formula	space group	system	observed	theory	remark	result
ordered PdGe0.5Si0.5	Fm-3m	-	-	MS2	-	electronic density of states near the Fermi level (within about 0.2 eV) 0.374 states/eV per atom; Fermi-surface average of v_F 8.643 10⁵ m/s
PdAuNiSn2	P3m1	+1% biaxial strain in the (10-10) plane, other dimensions held	-	LDA (VWN)	-	electronic density of states near the Fermi level (within about 0.2 eV) 0.418 states/eV per atom
FeNi2Te4	C2/m	-	-	DFT (PBEsol)	-	electronic density of states near the Fermi level (within about 0.2 eV) 0.810 states/eV per atom; G_H 46.31 GPa; E_Hill 120.5 GPa; polycrystalline Poisson's ratio ν (Hill average) 0.301; polycrystalline P-wave velocity 4.382 km/s; transverse sound velocity v_t of the polycrystalline aggregate 2.339 km/s
HfZr2VN4	Pmmm	lattice fixed to that of HfZr2NbN4	-	DFT (PBEsol)	-	electronic density of states near the Fermi level (within about 0.2 eV) 0.451 states/eV per atom; spin polarisation near the Fermi level 19.30 %; highest spin magnetic moment among all atomic sites 1.197 μ_B
Cd4SnSe5	I4/mmm	+1% uniaxial strain along [110]	-	HISS	-	electronic density of states near the Fermi level (within about 0.2 eV) 0.074 states/eV per atom; strain energy 0.731 meV atom⁻¹; stress along the uniaxial loading direction (positive for tension) 0.976 GPa
Fe2Co	I4/mmm	P = 16 GPa	-	AM05	-	electronic density of states near the Fermi level (within about 0.2 eV) 0.662 states/eV per atom; Fermi-surface average of v_F 4.061 10⁵ m/s; spin polarisation near the Fermi level -29.84 %; highest spin magnetic moment among all atomic sites 2.471 μ_B
Nb3TiCN2	Imm2	-	-	r2SCAN+SOC	-	electronic density of states near the Fermi level (within about 0.2 eV) 0.457 states/eV per atom
Pt3TeS5	Cm	-	-	rVV10	-	electronic density of states near the Fermi level (within about 0.2 eV) 0.130 states/eV per atom; G_H 32.29 GPa; E_Hill 79.75 GPa; polycrystalline Poisson's ratio ν (Hill average) 0.235
Mo4Al3Pt	Fmm2	-	-	v2-sregTM	-	electronic density of states near the Fermi level (within about 0.2 eV) 0.544 states/eV per atom
RuCuAl	P4/nmm	-	-	DFT (PBEsol)	-	electronic density of states near the Fermi level (within about 0.2 eV) 0.751 states/eV per atom; G_H 99.97 GPa; E_Hill 256.0 GPa; elastic stiffness coefficient c11 274.3 GPa; elastic stiffness coefficient c12 154.8 GPa; elastic stiffness coefficient c13 157.3 GPa
MoNi3Al2	P4/mmm	-	-	rSCAN	-	electronic density of states near the Fermi level (within about 0.2 eV) 0.635 states/eV per atom
LaSc2Ga3	P4/mmm	-0.8% isotropic strain within the (001) plane	-	HISS	-	electronic density of states near the Fermi level (within about 0.2 eV) 0.350 states/eV per atom; strain energy 0.975 meV atom⁻¹; ⟨σ_∥⟩ (tension positive) -0.930 GPa
VFe	P2_1/m	-	VFe (Pm-3m): ordered moment 0.91 μB (for Fe, ordered alloy, average Fe moment)	r2SCAN meta-GGA	not the ground state; doubtful	electronic density of states near the Fermi level (within about 0.2 eV) 0.805 states/eV per atom; Fermi-surface average of v_F 2.858 10⁵ m/s; spin polarisation near the Fermi level 45.70 %; highest spin magnetic moment among all atomic sites 2.418 μ_B
BaCu2P4	I4/mmm	-	-	r2SCAN+SOC	-	electronic density of states near the Fermi level (within about 0.2 eV) 0.317 states/eV per atom
SrCuGe	P6_3/mmc	-	-	BEEF-vdW	-	electronic density of states near the Fermi level (within about 0.2 eV) 0.862 states/eV per atom
Nb4TaCN4	P-6m2	-	-	r2SCAN-L	-	electronic density of states near the Fermi level (within about 0.2 eV) 0.307 states/eV per atom
MgPdCuGa	F-43m	lattice fixed to that of MgPdCuSi	-	WC	-	electronic density of states near the Fermi level (within about 0.2 eV) 0.291 states/eV per atom; Fermi-surface average of v_F 11.01 10⁵ m/s
Mg3ZrAu4	Im-3m	-	-	DFT (PBEsol)	-	electronic density of states near the Fermi level (within about 0.2 eV) 0.605 states/eV per atom; G_H 38.10 GPa; E_Hill 102.3 GPa; elastic stiffness coefficient c11 138.0 GPa; elastic stiffness coefficient c12 93.52 GPa; elastic stiffness coefficient c44 54.62 GPa
La3RuZn2	P4/mmm	-	-	rev-vdW-DF2	-	electronic density of states near the Fermi level (within about 0.2 eV) 1.133 states/eV per atom
ZrPd2Au	I4/mmm	-	-	HSE06 hybrid DFT	-	electronic density of states near the Fermi level (within about 0.2 eV) 0.278 states/eV per atom; Fermi-surface average of v_F 6.970 10⁵ m/s; G_H 72.41 GPa; E_Hill 191.1 GPa; elastic stiffness coefficient c11 238.3 GPa; elastic stiffness coefficient c12 155.0 GPa
IrRhIn2	P4/mmm	-	-	DFT (PBEsol)	-	electronic density of states near the Fermi level (within about 0.2 eV) 0.433 states/eV per atom; Fermi-surface average of v_F 4.883 10⁵ m/s; elastic stiffness coefficient c11 294.3 GPa; elastic stiffness coefficient c12 102.9 GPa; elastic stiffness coefficient c13 164.2 GPa; elastic stiffness coefficient c33 238.0 GPa
TiPt3	I4/mmm	lattice fixed to that of TiAl3	-	rev-vdW-DF2	-	electronic density of states near the Fermi level (within about 0.2 eV) 0.670 states/eV per atom; Fermi-surface average of v_F 3.331 10⁵ m/s
CaLaCuGa	F-43m	-	-	DFT (PBEsol)	-	electronic density of states near the Fermi level (within about 0.2 eV) 0.675 states/eV per atom; Fermi-surface average of v_F 4.433 10⁵ m/s; G_H 26.27 GPa; E_Hill 67.64 GPa; elastic stiffness coefficient c11 77.27 GPa; elastic stiffness coefficient c12 40.87 GPa
ReCoB2	Amm2	-	-	HSEsol	-	electronic density of states near the Fermi level (within about 0.2 eV) 0.368 states/eV per atom; Fermi-surface average of v_F 4.136 10⁵ m/s; G_H 165.4 GPa; E_Hill 432.0 GPa; polycrystalline Poisson's ratio ν (Hill average) 0.306; polycrystalline P-wave velocity 6.808 km/s